gas-phase reaction SnCl2 + HI → SnClI + HCl by r2SCAN-D4//ωB97X-D3(BJ) (remark: the same calculation in ωB97M-V missed its lab check on activation energies; the saddle lies below the separated products) -> ΔH‡(298 K) relative to separated reactants on the singlet surface -30.1 kJ mol⁻¹
gas-phase silylation MoCp2Cl2 + SiH4 → Mo(SiH3)CpCl2 + CpH by ωB97M-V//ωB97X-D3(BJ) (remark: not checked against measurements) -> transition-state enthalpy relative to the separated reactants at 298 K for the triplet pathway 190.8 kJ mol⁻¹